formula, space group, method, states at the Fermi level [per eV per atom]
Ti4AlC2, Cmcm, r²SCAN, 0.44
MgIr4Zn8, I4/mmm, r²SCAN, 0.29
SrCuBi2, P4/nmm, r2SCAN+rVV10, 0.44
Ba2SrIn2, P4/mbm, r²SCAN, 0.87
BaPd2Ga, P63/mmc, r²SCAN, 0.47
MgHf2Co3, P4/mmm, r²SCAN, 0.50
schreibersite (triiron phosphide), -, r²SCAN, 0.49
MgGa2Ge2, P-3m1, r²SCAN, 0.24
Nb7Ga3, C2/m, r²SCAN, 0.61
monoclinic PdBi2, -, r²SCAN, 0.36
cubic dititanium carbide, -, r²SCAN, 0.38
L12 MnPd3, Pm-3m, r²SCAN, 0.79
CsTlSb, P-1, r2SCAN+rVV10, 0.023
Zr7Pd3, P63mc, r²SCAN, 0.97
Pd8Si2P, C2/m, r²SCAN, 0.30
YMg14Bi, Amm2, r²SCAN, 0.39
BaPtSi4, C2/m, r²SCAN, 0.17
Pt2TeS6, P-31m, r2SCAN+rVV10, 0.074
Zr2Se2S, Immm, r²SCAN, 0.43
CaNi2In3, Cmcm, r²SCAN, 0.45
PdPtCuAg, R3m, r²SCAN, 0.42
LaYIrPd, F-43m, r²SCAN, 0.56
Ag2Zn3Ga8, Cmmm, r²SCAN, 0.34
Ag8Al3, C2/m, r²SCAN, 0.27